Calculated properties

Within r²SCAN, Fe2BaSi2N in I4/mmm is found to have a volume of 16 Å³ per atom.